DFT results

r²SCAN+rVV10 run on bare TiN(100), HCOOH adsorbed, 1.16 nm² cell finished: Δμz of the cell on adsorption, with z along the outward normal and positive meaning positive end outward = 0.06 e Å, Δφ on adsorption = -0.11 eV, ZPE correction to E_ads = -0.03 eV, adsorption entropy ΔS_ads at 250 °C and 1 bar, harmonic approximation = -169 J/(mol K)
r²SCAN+rVV10 run on a-Al2O3 (7.2 OH/nm²), H2 adsorbed on a full inhibitor layer of benzenethiol (bound by PhSH + OH* → C6H5S* + H2O; 2.7 per nm²), 1.11 nm² of surface per supercell (remark: includes a surface proton's move; one patch of a glass that a learned potential made; the reference surface relaxed to a lower form; the slab has a lower form) finished: Δμz of the cell on adsorption, with z along the outward normal and positive meaning positive end outward = 0.11 e Å, ZPE correction to E_ads = 0.08 eV, adsorption entropy ΔS_ads at 250 °C and 1 bar, harmonic approximation = -93 J/(mol K)
r²SCAN+rVV10 run on clean Cu(111) surface, hexamethyldisilazane adsorbed, 0.88 nm² of surface per supercell (remark: crowded by its periodic images) finished: Δμz of the cell on adsorption, with z along the outward normal and positive meaning positive end outward = 0.25 e Å, Δφ on adsorption = -0.49 eV, ZPE correction to E_ads = -0.06 eV, adsorption entropy ΔS_ads at 250 °C and 1 bar, harmonic approximation = -157 J/(mol K)
r²SCAN+rVV10 run on amorphous Si3N4 film surface with NH2 and NH site densities of 4.3 and 4.3 nm⁻², respectively, AsH3 adsorbed, 1.16 nm² of surface per supercell (remark: one patch of a glass that a learned potential made; the slab has a lower form) finished: Δμz of the cell on adsorption, with z along the outward normal and positive meaning positive end outward = -0.23 e Å, ZPE correction to E_ads = 0.05 eV, adsorption entropy ΔS_ads at 250 °C and 1 bar, harmonic approximation = -129 J/(mol K)
r²SCAN+rVV10 run on dried amorphous SiO2, with strained, exposed Si and 1.4 free OH per nm², butanethiol adsorbed, 1.45 nm² cell (remark: one patch of a glass that a learned potential made; the slab has a lower form) finished: Δμz of the cell on adsorption, with z along the outward normal and positive meaning positive end outward = 0.61 e Å, ZPE correction to E_ads = 0.07 eV, adsorption entropy ΔS_ads at 250 °C and 1 bar, harmonic approximation = -192 J/(mol K)
r²SCAN+rVV10 run on clean Ru(0001) surface, (dimethylamino)trimethylsilane adsorbed, 1.01 nm² of surface per supercell finished: Δμz of the cell on adsorption, with z along the outward normal and positive meaning positive end outward = 0.90 e Å, Δφ on adsorption = -1.63 eV, ZPE correction to E_ads = -0.02 eV, adsorption entropy ΔS_ads at 250 °C and 1 bar, harmonic approximation = -203 J/(mol K)
r²SCAN+rVV10 run on bare Ir(111), MoCl5 adsorbed, 1.02 nm² cell finished: Δμz of the cell on adsorption, with z along the outward normal and positive meaning positive end outward = -0.18 e Å, Δφ on adsorption = 0.30 eV, ZPE correction to E_ads = 0.03 eV, adsorption entropy ΔS_ads at 250 °C and 1 bar, harmonic approximation = -212 J/(mol K)
r²SCAN+rVV10 run on hydroxylated ZrO2(-111) in the monoclinic phase, with 4.5 bridging OH/nm², Mo(C6H6)2 adsorbed, 1.33 nm² of surface per supercell finished: Δμz of the cell on adsorption, with z along the outward normal and positive meaning positive end outward = 0.24 e Å, ZPE correction to E_ads = 0.02 eV, adsorption entropy ΔS_ads at 250 °C and 1 bar, harmonic approximation = -162 J/(mol K)
r²SCAN+rVV10 run on amorphous WO3 with 4.1 OH/nm² (model of the native oxide on W), H2O adsorbed on a full inhibitor layer of acetic acid (bound by AcOH + OH* → C2H3O2* + H2O; 3.4 per nm²), 1.46 nm² of surface per supercell (remark: one patch of a glass that a learned potential made) finished: Δμz of the cell on adsorption, with z along the outward normal and positive meaning positive end outward = 0.12 e Å, ZPE correction to E_ads = 0.15 eV, adsorption entropy ΔS_ads at 250 °C and 1 bar, harmonic approximation = -158 J/(mol K)
r²SCAN+rVV10 run on bare amorphous HfO2 surface, butanethiol adsorbed, 1.19 nm² of surface per supercell (remark: one patch of a glass that a learned potential made) finished: Δμz of the cell on adsorption, with z along the outward normal and positive meaning positive end outward = 0.39 e Å, ZPE correction to E_ads = 0.04 eV, adsorption entropy ΔS_ads at 250 °C and 1 bar, harmonic approximation = -194 J/(mol K)
r²SCAN+rVV10 run on amorphous TiO2 with 4.1 OH nm⁻² after the reaction O-H* + MoOF4 → O-MoOF3* + HF, H2 adsorbed, 1.46 nm² of surface per supercell (remark: one patch of a glass that a learned potential made; the reference surface relaxed to a lower form) finished: Δμz of the cell on adsorption, with z along the outward normal and positive meaning positive end outward = 0.05 e Å, ZPE correction to E_ads = 0.09 eV, adsorption entropy ΔS_ads at 250 °C and 1 bar, harmonic approximation = -92 J/(mol K)
r²SCAN+rVV10 run on clean Mo(110) surface, methanethiol adsorbed, 1.12 nm² of surface per supercell finished: Δμz of the cell on adsorption, with z along the outward normal and positive meaning positive end outward = 0.50 e Å, Δφ on adsorption = -0.83 eV, ZPE correction to E_ads = 0.05 eV, adsorption entropy ΔS_ads at 250 °C and 1 bar, harmonic approximation = -170 J/(mol K)
r²SCAN+rVV10 run on clean W(110) surface, H2O adsorbed on a full inhibitor layer of trimethoxy(propyl)silane (bound by Si(nPr)(OMe)3 → SiC5H13O2* + CH2O* + ½ H2; 2.0 per nm²), 1.48 nm² of surface per supercell (remark: the reference surface relaxed to a lower form) finished: Δμz of the cell on adsorption, with z along the outward normal and positive meaning positive end outward = 0.10 e Å, Δφ on adsorption = -0.12 eV, ZPE correction to E_ads = 0.13 eV, adsorption entropy ΔS_ads at 250 °C and 1 bar, harmonic approximation = -163 J/(mol K)
r²SCAN+rVV10 run on model of the native oxide film on cobalt, wurtzite CoO(0001) with bridging OH at a surface density of 5.7 nm⁻², HfCl4 adsorbed, 1.40 nm² of surface per supercell (remark: includes a rearrangement of the surface) finished: Δμz of the cell on adsorption, with z along the outward normal and positive meaning positive end outward = -0.85 e Å, ZPE correction to E_ads = 0.04 eV, adsorption entropy ΔS_ads at 250 °C and 1 bar, harmonic approximation = -177 J/(mol K)
r²SCAN+rVV10 run on a-Ta2O5 (4.7 OH/nm²), bis(2,4-dimethylpentadienyl)ruthenium adsorbed, 1.27 nm² of surface per supercell (remark: one patch of a glass that a learned potential made; the slab has a lower form) finished: Δμz of the cell on adsorption, with z along the outward normal and positive meaning positive end outward = 0.29 e Å, ZPE correction to E_ads = 0.06 eV, adsorption entropy ΔS_ads at 250 °C and 1 bar, harmonic approximation = -199 J/(mol K)
r²SCAN+rVV10 run on H-terminated Si(110) (one H per top-layer Si atom), methylsilane adsorbed, 1.25 nm² of surface per supercell finished: Δμz of the cell on adsorption, with z along the outward normal and positive meaning positive end outward = 0.00 e Å, ZPE correction to E_ads = 0.02 eV, adsorption entropy ΔS_ads at 250 °C and 1 bar, harmonic approximation = -117 J/(mol K)
r²SCAN+rVV10 run on amorphous MoO3 with 4.1 OH per nm² (a model of molybdenum's native oxide), MoCl5 adsorbed, 1.46 nm² cell (remark: one patch of a glass that a learned potential made) finished: Δμz of the cell on adsorption, with z along the outward normal and positive meaning positive end outward = -0.10 e Å, ZPE correction to E_ads = 0.01 eV, adsorption entropy ΔS_ads at 250 °C and 1 bar, harmonic approximation = -183 J/(mol K)
r²SCAN+rVV10 run on clean Pt(111) surface, tricarbonyl(trimethylenemethane)ruthenium adsorbed, 1.07 nm² of surface per supercell (remark: its electronic state is in doubt; the adsorbed molecule has a nearly broken bond) finished: Δμz of the cell on adsorption, with z along the outward normal and positive meaning positive end outward = 0.23 e Å, Δφ on adsorption = -0.40 eV, ZPE correction to E_ads = -0.01 eV, adsorption entropy ΔS_ads at 250 °C and 1 bar, harmonic approximation = -216 J/(mol K)
r²SCAN+rVV10 run on amorphous Si2N2O surface terminated with 1.7 NH2, 3.4 OH and 3.4 NH groups per nm², butanethiol adsorbed, 1.18 nm² of surface per supercell (remark: one patch of a glass that a learned potential made; the slab has a lower form) finished: Δμz of the cell on adsorption, with z along the outward normal and positive meaning positive end outward = 0.10 e Å, ZPE correction to E_ads = 0.03 eV, adsorption entropy ΔS_ads at 250 °C and 1 bar, harmonic approximation = -170 J/(mol K)
r²SCAN+rVV10 run on H-terminated Si0.5Ge0.5(100)-(2×1) (one H per dimer atom), AsH3 adsorbed, 1.22 nm² of surface per supercell (remark: one random arrangement of the alloy) finished: Δμz of the cell on adsorption, with z along the outward normal and positive meaning positive end outward = 0.03 e Å, ZPE correction to E_ads = 0.03 eV, adsorption entropy ΔS_ads at 250 °C and 1 bar, harmonic approximation = -118 J/(mol K)